First-principles data

A neutral O interstitial defect (Oᵢ) in fcc platinum (calculated in a cell of 27 atoms) was studied in LDA, where its near-Fermi-level density of states (DOS, window half-width ≈ 0.4 eV) equals 1.382 states/eV per atom.
The (001) facet of B20 cobalt monogermanide (film thickness 6.9 Å) was studied in PBEsol, where its work function φ equals 4.6 eV.
A neutral S interstitial (Sᵢ) in strontium disulfide (SrS₂) (space group No. 140) (calculated in a cell of 24 atoms) was studied in r2SCAN, where its maximum host-atom displacement Δr_max equals 0.832 Å.
Within WC, the (100) surface of W2MoSi6 (space group C2/m) (7.8 Å film) is found to have a near-Fermi-level density of states (DOS, window half-width ≈ 0.2 eV) of 0.569 states/eV per atom.
P substituting for S (site 1 of 5) in Zn6S5Se (space group P3m1) (20% P) was studied in LDA (remark: doubtful), where its theoretical largest energy gap near the Fermi level equals 0.676 eV.
The (100) facet of GeMoSi (space group No. 107) (film thickness 6.6 Å) was studied in optB88-vdW, where its near-Fermi-level density of states (DOS, window half-width ≈ 0.2 eV) equals 0.782 states/eV per atom.
Within PBE, GeHfN₈SiSn₃ (space group No. 6) (remark: doubtful: the cell and its end members may not have kept one structure) is found to have a mixing enthalpy with respect to Pm Sn₃GeSi₂N₈ and Pm Sn₃GeHf₂N₈ of -8.708 meV atom⁻¹.
C₂SiTi (space group No. 186) was studied in PBE (remark: doubtful), where its directional harmonic mean hole mass ⟨1/m_h*⟩⁻¹ equals 1.616 m₀.
Within PBEsol, the (100) facet of BaO₄SrTi (space group No. 107) (film thickness 9.8 Å) is found to have a theoretical band gap of 1.7 eV.
Within PBE, a neutral As-site vacancy (VAs) in As₄Be₂GeSi (space group No. 82) (calculated in a cell of 32 atoms) is found to have a largest atomic spin magnetic moment of 0.120 Bohr magnetons.
Within SCAN, the (110) facet of magnesium germanium diphosphide (MgGeP₂) (space group No. 122) (film thickness 8.2 Å) is found to have a VBM depth below vacuum of 5.6 eV.
Within PBEsol, AlN₂Sc (space group No. 166) is found to have a mean atomic volume of 10 A^3/atom.
GaSbZr₂ (space group No. 38) was studied in PBEsol, where its lattice constant a equals 4.010 Å, its lattice constant b equals 3.869 Å, its c-axis lattice parameter equals 10.52 Å, its ρ_calc equals 7.614 g cm⁻³, its ⟨d_NN⟩ equals 2.723 Å and its shortest nearest-neighbor distance equals 2.656 Å.
A two-dimensional crystal of NbSe₄Y (space group No. 10) (layer number N = 1) was studied in LDA (remark: doubtful: it includes the strain energy of another functional's geometry), where its heat of formation equals -1.0 eV per atom.
A (100)-oriented slab of CoFeNi (~12 Å slab cut parallel to {0001} of the hexagonal parent structure, with Pt occupying the outermost Co sites) was studied in LDA, where its net magnetization equals 1.1 μ_B/atom.
Within RPBE, the (100) facet of Al₅In₂ (space group No. 12) (film thickness 13.4 Å) is found to have a theoretical band gap of 0.0 eV.
Within PET-OMat-S (machine-learned potential), C₃Hf₂N₃Ti₄ (space group No. 8) is found to have a heat of formation of -1.4 eV per atom.
Substitutional Co on the Li site (CoLi) in cubic caesium lithium molybdate (1-in-4 replacement) was studied in PBEsol, where its lattice constant a equals 8.431 Å, its average bond length at the dopant site (4 nearest neighbors) equals 1.882 Å and its lattice volume change on a per-atom basis equals 0.903 %.
Within PBEsol, the (001) facet of rock-salt yttrium monoantimonide (film thickness 12.2 Å) is found to have a ⟨d_NN⟩ of 3.021 Å, a distance between the top and bottom atomic planes of the slab of 9.436 Å and a shortest nearest-neighbor distance of 2.979 Å.
A neutral Nb-site vacancy (VNb) in NbS₂Sn (space group No. 194) (32-atom host supercell, chemical potentials taken from the elemental phases) was studied in PBE, where its energy of formation equals 5.1 eV.
The (112̄0) facet of C₂Cs₂Pd (space group No. 164) (film thickness 11.5 Å) was studied in HSE06, where its theoretical E_g (direct) equals 2.053 eV.
Within MACE-MPA-0 (machine-learned potential), SiSn (space group No. 44) is found to have a G_VRH of 18.18 GPa, an isotropic Young's modulus in the Voigt–Reuss–Hill (VRH) scheme of 49.20 GPa and an enthalpy of mixing ΔH_mix with respect to pure I4/mmm silicon and I4/mmm tin of 124.6 meV atom⁻¹.
The (100) facet of rutile titanium(IV) oxide (space group No. 136) (film thickness 11.5 Å) was studied in PBE, where its theoretical band gap equals 2.0 eV. As measured, bulk TiO2 (rutile, P42/mnm) has a band gap of 2.9 eV (indirect).
Within HSE06@PBE, a two-dimensional crystal of 3R-indium(II) selenide (layer number N = 1) is found to have a VBM depth below vacuum of 6.4 eV.